Computed values

hexagonal titanium (Ti) (P63/mmc), Al substituting for Ti at the unstable stacking fault for 1/3[-12-10] slip on (10-10) by r2SCAN (remark: not checked against measurements; this method probably overstates the magnetism) => segregation energy at the site closest to the fault plane (negative = bound) 0.189 eV, ΔE_seg (most favorable site near the fault, negative = segregation favored) -0.062 eV